When Sn on Ga's site next to interstitial O in β-Ga2O3 (space group C2/m) (charge 0, spin 1/2, on the Ga site with 6 O at a mean 2.00 Å, about C1 symmetry, nucleus: Ga with 5 O at 1.83 to 2.22 Å, 2.22 Å from the atom with the most spin) is calculated with r2SCAN on HSE06 geometries (remark: this charge is never the stable one; the isotropic part lacks core polarization; in a test radical the isotropic part was over 25% off the all-electron value), the isotropic hyperfine parameter a(⁶⁹Ga) is -61.7 MHz and the b(⁶⁹Ga) (axial hf term, A∥ = a + 2b) is -1.48 MHz.
We ran DFT-LDA on Gd-substituted polar orthorhombic HfO2 with Gd on 6.25% of cation sites and 1.56% of the O sites vacant to compensate it (Hf30Gd2O63 SQS supercell, one configuration, matched to the polar phase's (001) plane at +2% biaxial strain, own lowest-energy orientation) (remark: not checked against measurements) and found that its min(a_pc, b_pc, c_pc) is 4.933 Å, its second-longest pseudocubic lattice parameter is 5.095 Å and its longest cell edge in the pseudocubic setting is 5.303 Å.
We ran DD-PBE0 on HSE06 geometries on an iridium dopant on a gallium site in zinc-blende GaAs (charge +1, spin 1/2, about C3v symmetry, nucleus: Ga with 4 As at 2.45 to 2.46 Å, 7.02 Å from the atom with the most spin, mean of 3 alike) (remark: sensitive to the k-mesh; rough, as it's sensitive to the k-mesh; the isotropic part lacks core polarization) and found that its isotropic hyperfine parameter a(⁶⁹Ga) is 22.9 MHz and its b(⁶⁹Ga) (axial hf term, A∥ = a + 2b) is 0.99 MHz.
We ran RPBE//rev-vdW-DF2 on the reaction MoH2Cp2* + O* → MoH2(cyclo[CCHCHCHCH])(Cp)* + OH* on Mo(111) (remark: an adsorbate's ring lies on the surface, and has nearly left its metal; further bonds break past the saddle) and found that its activation barrier with respect to the separately adsorbed reactants is 1.22 eV.
We ran ωB97M-V//ωB97X-D3(BJ) on the gas-phase dissociation LaH(OEt)2⁺ (rearranged) → La(OEt)2⁺ + H (remark: not checked against measurements) and found that its dissociation energy (T = 0 K) is 0.71 eV.
We ran harmonic transition-state theory on optB88-vdW//rev-vdW-DF2 on the reaction CNH* → NH* + C* on Al-terminated D023-ZrAl3(110) (remark: the same calculation in rev-vdW-DF2 missed its lab check on barriers) and found that its log₁₀ of the forward rate constant k_f (s⁻¹) at 200 °C is 8.7, its log₁₀ of the forward rate constant k_f (s⁻¹) at 300 °C is 9.5, its log₁₀ of the forward rate constant k_f (s⁻¹) at 400 °C is 10.1 and its log10 k_b (s⁻¹ per site, unit coverages) at 300 °C is -1.5.
When the dissociation of adsorbed AlH2(CH2CHCH2) into adsorbed AlH2 and CH2CHCH2 on the Al-terminated Ni2Al3(10-11) surface is calculated with RPBE//rev-vdW-DF2 (remark: this method puts whole depositions too far uphill), the reaction energy E_rxn, non-interacting separate adsorbates is -0.40 eV.
We ran r2SCAN meta-GGA on a titanium dopant on a silicon site next to a nitrogen vacancy defect in β-Si3N4 (N sublattice position coordinated by 3 Si atoms, mean separation 1.73 Å, total spin magnetization 0 μB (charge state -1), 1 μB (charge state -2), metastable state of the -2 defect) (remark: such energies were too low in their lab check) and found that its vertical optical emission energy, conduction band to defect, charge -1 before capture is 0.72 eV, its vertical electron photoionization energy of the defect in charge state -2 is 1.97 eV, its vertical luminescence energy for valence-band hole capture, initial defect charge -2 is 3.02 eV and its E_abs for hole photoemission to the valence band from q = -1 (vertical) is 4.27 eV.
When the reaction Si-O + H2O → Si-OH + H-O of one molecule with one Si-O bond in amorphous phase of TiSi2O6 (attack on Si with 4 O ligands, at one bond of length 1.61 Å selected for a low TS, leaving O attached to 1 Si and 2 Ti at 111° and 138° relative to the bond) is calculated with transition-state theory on r2SCAN+rVV10 (remark: not checked against measurements; a learned potential made the glass; other bonds change too; may be several orders of magnitude too high; the search is unsure in glasses with a metal; includes the molecule's move from another atom, where it may react more easily; the attacked bond doesn't fully break; no tunnelling or back reaction), the decadic logarithm of the rate coefficient in s⁻¹ for a molecule in the site neighbouring the bond at 25 °C is -2.8.
We ran r2SCAN meta-GGA on Cu in place of Al at the Σ = 7 (321) symmetric tilt grain boundary (tilt axis [-111]) in CsCl-type RuAl (replacing Al at the most open boundary site, coverage of one solute atom per 1.00 nm²) (remark: not checked against measurements) and found that its segregation energy relative to a substitutional site in bulk RuAl (negative = favorable segregation) is -0.26 eV.
When hafnium diffusion by exchange with a vacancy in ScAl (space group Pm-3m) (substitutional on the Sc site, paired with V_Sc) is calculated with optB86b-vdW on r2SCAN geometries (remark: not checked against measurements), the impurity–vacancy binding energy (positive if attractive) is 0.05 eV.
When C replacing an outer-sublayer N atom in free-standing monolayer MoSi2N4 is calculated with r2SCAN+rVV10 (remark: depends on the cell's size; not checked against measurements), the formation energy when neutral (from graphite and N2 gas) is 3.58 eV.
When the gas-phase dissociative electron attachment e⁻ + CoCp(thf) → Co(thf)⁻ (as loosely held pieces) + Cp (thf: tetrahydrofuran) is calculated with r2SCAN-D4//ωB97X-D3(BJ) (remark: not checked against measurements), the thermodynamic threshold energy at 0 K is 2.88 eV.
We ran RPBE ΔSCF on r2SCAN+rVV10 geometries on a surface Si atom (bonded to 3 Si and 4 Ti, and to Si of the adsorbate; 0.1 Å above the adsorbate-free surface's top heavy atom) beside reacted SiMeCl3 (split into CH3Cl2Si (on Si and Ti) and Cl (on Ti)) on clean (001)-oriented C54 TiSi2 surface (surface coverage 0.64 nm⁻²) (remark: its lab check passed, but had no case like this; the thin slab distorts; the surface is metastable, as it has a lower form; other products may be lower) and found that its binding energy of the Si 2p3/2 photoemission line (zero at the Fermi level, calibrated using one measured line) is 99.48 eV and its Si 2p3/2 CLS relative to the substrate component is 0.41 eV.
We ran r2SCAN+rVV10 on the etch step (*N)(*O)2Si(NH2) + H2O(g) → (*N)(*O)Si(NH2)(OH) + *OH (H2O breaking the Si-O back bond) on amorphous Si2N2O with 1.7 NH2, 3.4 OH and 3.4 NH per nm² (at the Si that starts bonded to O at 1.63, O at 1.64, N at 1.71 and N at 1.72 Å, whose 1.63 Å bond breaks, 1.18 nm² cell) (remark: not checked against measurements; its edge-sharing tetrahedra may be unusually reactive; one patch of a glass that a learned potential made; one site of one small amorphous model; the surface is metastable, as it has a lower form) and found that its energy of reaction (infinitely separated reactants to product) is 0.21 eV.
When a lanthanum dopant on an aluminum site next to an oxygen vacancy defect in α-Al2O3 (charge +1, spin 1/2, about C1 symmetry, nucleus: O with 4 Al at 1.87 to 1.98 Å, 3.3 Å from the atom with the most spin) is calculated with DD-PBE0 on HSE06 geometries, the isotropic ¹⁷O HFCC is -39.5 MHz, the ¹⁷O anisotropic hfi parameter (A∥ − a)/2 is -6.39 MHz, the ¹⁷O NQCC is 2.13 MHz and the site spin magnetisation (Voronoi-cell integration) is 0.058 electrons.
When substitutional F on the Te site in freestanding GaTe monolayer is calculated with rev-vdW-DF2 (remark: such values missed their lab check), the charge-state transition level (+1/0) referenced to the VBM is 0.70 eV, the charge-state transition level (+1/0) under the CBM is 0.75 eV and the position of the +1/0 defect transition level relative to E_vac is -4.80 eV.
We ran HSE06 hybrid DFT on an O vacancy with added F near the interface of amorphous HfO2 on amorphous Al2O3 (1.9 Å into the amorphous HfO2 from interface 1) (remark: one site in one model; a nearby site is lower; a lower state of another sort isn't counted; not checked against measurements) and found that its binding energy of F relative to a free F atom (positive if bound), charge state +1 before and after binding is 7.02 eV.
We ran r2SCAN meta-GGA on Si on Ge's site next to Y on Ge's site in α-quartz GeO2 (space group P3121) (charge -1, C1 symmetry, local vibrational mode: the 4th highest of 7, in a phonon gap) (remark: the structure may be metastable in r2SCAN; may lie within the host's longitudinal optical band) and found that its fractional contribution of a nearby germanium atom to the kinetic energy of the mode (lesser of 2 such contributions) is 0.02 and its vibration angle of the defect's Si atom with respect to the c-axis is 69 deg.
We ran HSE06 ΔSCF on an O atom (bonded to 1 Ga at 1.84 Å, 1 Zn at 2.04 Å and 1 In at 2.16 Å; 2.7 Å from the defect's centre; 1.7 Å into the amorphous InGaZnO4 from the interface) at an O vacancy (charge 0; 3.9 Å into the amorphous InGaZnO4 from the interface) in a stack of a-Al2O3 on a-InGaZnO4 (remark: atoms' shifts narrowly missed their lab check; one small model of the interface; includes a wider rearrangement of the stack) and found that its O 1s XPS peak shift toward higher binding energy from the average position inside the amorphous InGaZnO4 before the defect is introduced is 0.00 eV.
When SiHCl2 at the Si-terminated (111) surface of CoSi2 precovered by 0.7 iPr-dad per nm² (1.49 nm² cell, iPr-dad: 1,4-diisopropyl-1,4-diazabutadiene) is calculated with rev-vdW-DF2, the net charge of the adsorbed species by Bader analysis is -0.21 e, the adsorption-induced work function change is 0.43 eV and the harmonic ν_max of the adsorbate is 2093 1/cm.
When an O atom (bonded to 1 Ga and 3 Zn; 3.49 Å from the defect) at interstitial H (charge -1; as a hydroxyl; nearest metals Zn at 2.5 Å, Ga at 2.5 Å, Zn at 2.5 Å, Ga at 2.7 Å and Zn at 3.0 Å) in amorphous In-Ga-Zn oxide (In:Ga:Zn = 1:3:6) is calculated with HSE06 on r2SCAN geometries (remark: such values missed their lab check; a learned potential made the glass; metals trap two of the electrons, and in HSE06 such forms are almost never as stable as charge +1; includes a lasting rearrangement of the glass), the ¹⁷O quadrupole coupling constant (C_Q) is 3.60 MHz.
We ran HSE06 hybrid DFT on Sc on Zr's site in monoclinic ZrO2 (space group P21/c) and found that its shortest Sc–O bond length, q = +1 is 2.07 Å and its Sc off-site displacement, q = +1 is 0.21 Å.
When a Zn atom (bonded to 4 O; 2.43 Å from the defect) at an O vacancy holding two H (charge +2; as one H on metal and a hydroxyl; the missing O was bonded to 1 Ga and 3 Zn; nearest metals Ga at 1.7 Å, Zn at 2.1 Å, Zn at 2.1 Å, Zn at 2.3 Å and Zn at 3.4 Å) in amorphous Ga-Zn-O with Ga:Zn = 1:5 is calculated with r2SCAN meta-GGA (remark: not checked against measurements; a learned potential made the glass; without the cell's charged background, about 0.2 eV higher per unit of positive charge; with the core hole its sign may differ), the initial-state Zn 1s core-level shift (CLS) from the mean Zn binding energy in the defect-free film is -0.33 eV and the ΔE_B(Zn 1s, initial state) with respect to the same site in the defect-free cell is -0.02 eV.